Simulation summary

HSE06 gives Ga-vacancy defect near the interface of a pseudomorphically strained Al0.5Ga0.5N epilayer on GaN(0001) (4.2 Å into the GaN from interface 2, the N face, (000-1), of GaN against Al0.5Ga0.5N, at a site bonded to 4 N, Fermi level at the VBM of GaN, against α-Ga) (remark: one site in one model; a broken-symmetry spin state; a hybrid's energy for a metal is a doubtful reference; not checked against measurements) a ΔE_f, charge state +1 of 7.14 eV. r²SCAN+rVV10//rev-vdW-DF2 predicts that Si adatom on Ir(211) precovered with 3.7 Si atoms per nm² (surface cell area 1.09 nm²) (remark: the same calculation in rev-vdW-DF2 missed its lab check on clean surfaces) has a formation energy relative to SiH4(g) and H2(g) of -1.59 eV and an E_ads − E_ads(clean surface), positive if weaker of 1.07 eV.